DFT results

IrSbP (P21/c), +0.8% biaxial strain in the (001) plane by DFT-PBEsol -> hole mass (harmonic mean over directions) 0.430 m_e, energy relative to the unstrained cell 2.702 meV/atom, mean in-plane stress, positive in tension 2.947 GPa
InSbF₆ (C2/m, monoclinic), +1.5% axial strain in the [100] direction by DFT (r2SCAN) (remark: doubtful) -> hole mass (harmonic mean over directions) 1.284 m_e
Ba2TiO2S2 (P21/m) by DFT (r2SCAN) (remark: doubtful) -> hole mass (harmonic mean over directions) 2.004 m_e
titanite-type CaGe₂O₅ (C2/c, monoclinic), at p = 8 GPa by DFT (r2SCAN) -> hole mass (harmonic mean over directions) 2.617 m_e, median energy of the optical transitions 11.09 eV
Zn₂SnHfO₆ (R3, rhombohedral) by DFT-PBEsol (remark: doubtful) -> hole mass (harmonic mean over directions) 3.688 m_e
cadmium(II) sulfide (CdS) (P3m1, trigonal) by mBJ -> hole mass (harmonic mean over directions) 0.599 m_e; vs measured: CdS (P63mc): hole mass = 0.8 m_e (300 K)
SnSSe (P63mc) by rev-vdW-DF2 -> hole mass (harmonic mean over directions) 0.980 m_e, shear modulus (Hill average) 21.15 GPa, Young's modulus (Hill average) 52.35 GPa, elastic constant C11 108.6 GPa, elastic constant C12 30.52 GPa
TlNbOBr₄ (C2, monoclinic), (010) plane strained biaxially by +1.6%, remaining dimensions unchanged by DFT (LDA) -> hole mass (harmonic mean over directions) 0.576 m_e
ZnIn₄P₄Se (R3m, rhombohedral) by DFT (r2SCAN) -> hole mass (harmonic mean over directions) 0.214 m_e
KNaSr₂Cl₆ (R3, rhombohedral), under biaxial strain of -0.8% in the (101̄0) plane by DFT (r2SCAN) (remark: doubtful) -> hole mass (harmonic mean over directions) 1.679 m_e
MgLa₂SiO₆ (R3̄, rhombohedral) by DFT (r2SCAN) -> hole mass (harmonic mean over directions) 1.778 m_e
C6H4BBrO2 (C2/c), -1.5% biaxial strain in the (001) plane by r2SCAN+D3(BJ) (remark: doubtful) -> hole mass (harmonic mean over directions) 2.840 m_e
carbon dioxide phase I, at p = 1.5 GPa by DFT (LDA) (remark: doubtful) -> hole mass (harmonic mean over directions) 4.243 m_e
C₁₂H₁₀Cl₂ZnN₂O₄ (P1̄, triclinic), -1.5% axial strain in the [100] direction by r2SCAN+D3(BJ) (remark: doubtful) -> hole mass (harmonic mean over directions) 1.393 m_e
W₄Se₅S₃ (Cm, monoclinic) by DFT-PBEsol -> hole mass (harmonic mean over directions) 0.803 m_e
C₆H₁₈I₂N₂Pd (C2/m, monoclinic) by r2SCAN+rVV10 (remark: doubtful) -> hole mass (harmonic mean over directions) 1.876 m_e
C₆H₅ClN₂ (P1̄, triclinic) by rVV10 (remark: doubtful) -> hole mass (harmonic mean over directions) 3.768 m_e
KNaSe (P4/nmm, tetragonal) by hybrid DFT (HSE06) (remark: doubtful) -> hole mass (harmonic mean over directions) 1.357 m_e
Ba3Tl2P4 (C2/c) by DFT (r2SCAN) -> hole mass (harmonic mean over directions) 0.379 m_e
TiNiGe half-Heusler, +2.4% axial strain in the [111] direction by DFT-PBEsol -> hole mass (harmonic mean over directions) 0.865 m_e, energy relative to the unstrained cell 6.116 meV/atom, uniaxial stress, positive in tension 5.686 GPa
InAl₄P₂As₃ (Imm2, orthorhombic) by DFT-PBEsol -> hole mass (harmonic mean over directions) 0.370 m_e
Cd3BeS2Te2 (Pmm2) by DFT-PBEsol -> hole mass (harmonic mean over directions) 0.198 m_e, shear modulus (Hill average) 18.54 GPa, Young's modulus (Hill average) 50.01 GPa, Poisson's ratio (Hill average) 0.349, longitudinal speed of sound in a polycrystal 3.884 km/s
CI₅NS₂ (P1̄, triclinic) by rev-vdW-DF2 (remark: doubtful: two programs disagree under rev-vdW-DF2) -> hole mass (harmonic mean over directions) 1.869 m_e
AgCdF3 (Pm-3m) by DFT (r2SCAN) (remark: doubtful) -> hole mass (harmonic mean over directions) 0.983 m_e
MgZnSe₂ (R3m, rhombohedral), (101̄0) plane strained biaxially by +2.4%, remaining dimensions unchanged by DFT (LDA) -> hole mass (harmonic mean over directions) 0.314 m_e
TiSn3SSe7 (P3m1) by mBEEF -> hole mass (harmonic mean over directions) 0.214 m_e
C₃H₆N₁₀O₃ (P1, triclinic), at p = 2 GPa by optB88-vdW -> hole mass (harmonic mean over directions) 1.818 m_e
Y6WO12 (R-3), +1% uniaxial strain along [0001] by DFT (r2SCAN) (remark: doubtful) -> hole mass (harmonic mean over directions) 2.196 m_e
Pb2SnZr3O9 (P4/mmm) by r2SCAN+rVV10 -> hole mass (harmonic mean over directions) 0.499 m_e
HP1-silicon(IV) sulfide (P2₁/c, monoclinic), shear strain of +1.2% between the [010] and [100] directions by TASK -> hole mass (harmonic mean over directions) 1.954 m_e
C₄H₇BrINTe₂ (Cc, monoclinic), -1% axial strain in the [001] direction by DFT (r2SCAN) -> hole mass (harmonic mean over directions) 2.131 m_e, energy relative to the unstrained cell 0.070 meV/atom, uniaxial stress, positive in tension -0.136 GPa
NaLiZrF₆ (P312, trigonal), constrained to the NaLiTiF₆ lattice by DFT (r2SCAN) (remark: doubtful) -> hole mass (harmonic mean over directions) 2.173 m_e